PBEsol predicts that the band of the N-C stretch of CH2 bonded to C and N (mixed with the N-C stretch of CH3 bonded to N; 2 modes per cell) at the reacting site after the step O-H* + O-Hf(NEtMe)3* → (O)2Hf(NEtMe)2* + HNEtMe (earlier: Hf(NEtMe)4 binds at O-H and loses NEtMe as HNEtMe) on amorphous SiO2 with 4.1 OH per nm² (1.5 nm² cell) (remark: not checked against measurements; one small patch, and a learned potential made the glass; the product may have lower forms) has an integrated IR absorption intensity per cell, polarised along the surface normal of 2.7 km/mol.
r²SCAN+rVV10 predicts that the band of the symmetric Si-H stretch of SiH3 bonded to Si (one mode per cell) at the reacting site after the step Si2H6(g) → Si2H5* + H* (at an adatom and the nearest rest atom (bare Si and bare Si)) on clean Si(111)-2×2 with adatoms (1.5 nm² cell) (remark: not checked against measurements; the product may have lower forms) has an integrated IR absorption intensity per cell, polarised along the surface normal of 0.0 km/mol.
r²SCAN+rVV10 gives the band of the N-C stretch of CH2 bonded to C and N (mixed with the C-C stretch of CH3 bonded to C; the 3rd highest in wavenumber of 4 such; 2 modes per cell) at the reacting site after the step Hf(NEtMe)4 → Hf(NEtMe)3* + NEtMe* on bare (0001)-oriented β-Si3N4 surface (1.5 nm² cell) (remark: not checked against measurements; the product may have lower forms) an integrated IR absorption intensity per cell, polarised along the surface normal of 53 km/mol.